With r2SCAN+rVV10, we obtain for TaAgRb₂Te₄ in Fddd a formation energy per atom of -0.7 eV per atom.
With DFT-r2SCAN, we obtain for IrYCa in F4̄3m a formation energy per atom of -0.5 eV per atom.
With r2SCAN+rVV10, we obtain for TaZr₃S₈ in R3̄m a formation energy per atom of -1.6 eV per atom.
With r2SCAN+rVV10, we obtain for Ba6Au2I3Br in C2/m a formation energy per atom of -1.4 eV per atom.
Calculations on InAu₄Zr in Cmmm with DFT-r2SCAN yield a formation energy per atom of -0.4 eV per atom.
With r2SCAN+U, we obtain for K2Fe(HPO4)(H2PO4)F2 in P21 a formation energy per atom of -2.2 eV per atom.
With r2SCAN+rVV10, we obtain for AgDyRaS₃ in C2/m a formation energy per atom of -1.9 eV per atom.
Calculations on In₂La₂Si in Cmcm with DFT-r2SCAN yield a formation energy per atom of -0.7 eV per atom.
With DFT-r2SCAN, we obtain for CoYB₄ in I4/mmm a formation energy per atom of -0.6 eV per atom.
Calculations on ZrTiAl2 in P4/mmm with DFT-r2SCAN yield a formation energy per atom of -0.4 eV per atom.
Calculations on Cs₆ICl₅ in C2/m with r2SCAN+rVV10 yield a formation energy per atom of -2.2 eV per atom.
Calculations on K2LiInP2 in Cmce with DFT-r2SCAN yield a formation energy per atom of -0.7 eV per atom.